Computed values

the gas-phase dissociative ionization e⁻ + NbF4(NEtMe) → NbF3(NEtMe)⁺ + F + 2 e⁻ was studied in B2GP-PLYP-D3(BJ)//ωB97X-D3(BJ) (remark: not checked against measurements), where its thermochemical threshold at 0 K equals 12.02 eV. Si–N bond cleavage by aqueous OH⁻ in the silicon nitride cluster model SiF₃-N(SiH₃)₂ (1 M etchant, 4 more waters treated explicitly, associative channel) was studied in ωB97M-V/SMD//B3LYP-D4 (remark: this method missed its lab check; no saddle was found, so a constrained structure stands in for it; in ωB97M-V/SMD it lies below a neighboring minimum, so is no barrier from that side), where its G(TS1) − G(separated reactants) for Si–O formation at 25 °C equals 30.9 kJ mol⁻¹. Within HISS, the oxygen-hafnium pair (Oᵢ–Hf_{Si}) in beta-trisilicon tetranitride in P6₃/m (spin-polarized, total moment 1 μB at charge state -1 and 0 μB at charge state -2, not the lowest-energy structure but a metastable one at charge state -1) (remark: one charge is never the lowest (negative U)) is found to have a configuration coordinate displacement ΔQ for the -1/-2 transition of 1.33 amu^½ Å and a max. atomic displacement, -1/-2 of 0.12 Å. Ir(MeCp)(chd) adsorbed on Ir(211) precovered with 7.7 NH per nm² (1.82 nm² cell, chd: 1,3-cyclohexadiene) was studied in rev-vdW-DF2 (remark: an adsorbate's ring lies on the surface, and has nearly left its metal), where its Bader net charge Q_ads equals 0.00 e, its adsorption-induced work function change equals -0.14 eV and its upper end of the adsorbate's harmonic vibrational spectrum equals 3109 cm^-1. Within PBEsol on HSE06 geometries, the fluorine-scandium pair (Fᵢ–Sc_{Si}) in 4H-carborundum (4H polytype, charge +1, spin 1/2, on the quasi-cubic site of Si, about Cs symmetry, nucleus: Si with 4 C at 1.87 to 1.89 Å, 1.87 Å from the atom with the most spin, mean of 2 alike) (remark: the isotropic part lacks core polarization) is found to have a ²⁹Si isotropic hf coupling (Axx + Ayy + Azz)/3 of 16.0 MHz and an anisotropic ²⁹Si hyperfine constant b (A∥ = a + 2b) of -0.76 MHz. The band of the As-H stretch of AsH2 bonded to Si (the higher in wavenumber of 2 such; one mode per cell) at the reacting site after the step AsH3(g) → AsH2* + H* (at the two atoms of one dimer (bare Si and bare Sn)) on clean Si(001)-2×1 (2.4 nm² cell) was studied in DFT-PBEsol (remark: the product may have lower forms), where its mean bond length ⟨r⟩ of the stretching bonds equals 1.537 Å. Within LAK on r2SCAN geometries, an O atom (bonded to 1 In, 1 Ga and 2 Zn; 3.60 Å from the defect) at an O vacancy holding one H (charge +1; as H on metal; the missing O was bonded to 1 In, 2 Ga and 1 Zn; nearest metals Ga at 1.9 Å, In at 2.4 Å, Zn at 2.5 Å, Ga at 2.6 Å and Ga at 3.5 Å) in amorphous indium gallium zinc oxide with an atomic ratio of In:Ga:Zn = 3:2:1 (remark: such values missed their lab check; a learned potential made the glass) is found to have a ¹⁷O quadrupole coupling constant (C_Q) of 1.85 MHz. gaseous Zr(OMe)4(CO) (name: carbonyltetramethoxozirconium) was studied in G0W0@ωB97X-D3(BJ)//ωB97X-D3(BJ) (remark: not checked against measurements), where its EB of occupied level 1 (numbered from the HOMO, degenerate levels grouped) equals 9.9 eV, its EB of occupied level 2 (numbered from the HOMO, degenerate levels grouped) equals 10.1 eV, its EB of occupied level 3 (numbered from the HOMO, degenerate levels grouped) equals 10.5 eV, its EB of occupied level 4 (numbered from the HOMO, degenerate levels grouped) equals 11.1 eV, its EB of occupied level 5 (numbered from the HOMO, degenerate levels grouped) equals 14.0 eV and its EB of occupied level 6 (numbered from the HOMO, degenerate levels grouped) equals 14.8 eV.